{"formula": "gas-phase reaction Sr(dmae)2 → Sr(dmae) + dmae", "case": "dmae: 2-dimethylaminoethoxo", "xc": "PBE0-D3(BJ)", "Sr-O distance to the leaving ligand in the reactant [Å]": 2.246, "Sr-N distance to the leaving ligand in the reactant [Å]": 2.700, "total Wiberg-Mayer bond order to the leaving ligand": 0.36, "Bader charge on the leaving ligand in the reactant [e]": -0.80, "electronic dissociation energy to unrelaxed fragments [kJ/mol]": 446}